Q: What does DFT (LDA) give for rhombohedral FGdO?
A: The net magnetic moment μ is 2.3 μB/atom.

Q: What does vdW-DF-cx give for YMnSi [P4/nmm]?
A: The net magnetic moment μ is 0.6 μB/atom.

Q: What does DFT (LDA) give for MnZnSn2O6 [R3]?
A: The net magnetic moment μ is 0.5 μB/atom.

Task: estimate the AM05 result for hexagonal Ga2Ru3Sr [P6/mmm, no. 191].
Answer: net magnetic moment μ 0.3 μB/atom

Q: What does WC give for cubic Ni3Sn [Pm-3m, no. 221] (on the lattice of Ni3Ga)?
A: The net magnetic moment μ is 0.0 μB/atom.

Q: What does PBEsol+SOC give for rhombohedral Pd3V [R-3m, no. 166]?
A: The net magnetic moment μ is 0.3 μB/atom.

Q: What does rVV10 give for rhombohedral S2V [R-3m, no. 166] (-0.8% biaxial strain in the (0001) plane)?
A: The net magnetic moment μ is 0.1 μB/atom.

Task: estimate the DFT-HSE06 result for rhombohedral F6OsRb [R-3m, no. 166] (on the lattice of CsOsF6).
Answer: net magnetic moment μ 0.4 μB/atom

Task: estimate the r2SCAN+SOC result for tetragonal AlInScTi [I4/mmm, no. 139].
Answer: net magnetic moment μ 0.5 μB/atom

Q: What does rMS-RPBEl give for α-O4Sr2V (+3% biaxial strain in the (001) plane)?
A: The net magnetic moment μ is 0.1 μB/atom.

Q: What does DFT-PBEsol give for cubic AlMnPdRu [F-43m, no. 216] (remark: not the ground state)?
A: The net magnetic moment μ is 1.0 μB/atom.

Task: estimate the DFT-PBEsol result for L12 TiCo3 [Pm-3m] (-2.4% biaxial strain in the (110) plane).
Answer: net magnetic moment μ 0.1 μB/atom